According to DD-PBE0 on HSE06 geometries, a defect pair of substitutional sulfur and the carbon self-interstitial (S_C–C_i) in C (#227) (charge +1, spin 1/2, about C1 symmetry, nucleus: C with 4 C at 1.49 to 1.56 Å, 2.22 Å from the atom with the most spin) has a carbon-13 contact hyperfine coupling of 33.5 MHz, a ¹³C anisotropic hyperfine parameter b (A∥ = a + 2b) of 3.52 MHz and a Voronoi spin population of the atom of 0.029 electrons.
At the DD-PBE0 on HSE06 geometries level, a technetium atom occupying a silicon lattice site (TcSi) in 4H-SiC (4H polytype, charge +1, spin 1, on the quasi-cubic site of Si, about C3v symmetry, nucleus: C with 3 Si at 1.90 Å and 1 Tc at 1.99 Å, 1.99 Å from the atom with the most spin) shows a carbon-13 contact hyperfine coupling of -12.4 MHz, a ¹³C anisotropic hyperfine parameter b (A∥ = a + 2b) of -1.09 MHz and a Voronoi spin population of the atom of 0.042 electrons.